{"compound": "V_O+NH near the interface of amorphous Al₂O₃ on amorphous InGaZnO₄", "system": "1.5 Å from interface 1 on the amorphous InGaZnO₄ side", "method": "TASK", "remark": "one site in one model; shallow levels aren't counted; the passivant doesn't stay bonded at the defect; includes a wider rearrangement of the stack; a more oxidized form may be more stable", "most stable defect charge state with the Fermi energy at the amorphous InGaZnO₄ valence-band edge [e]": 6}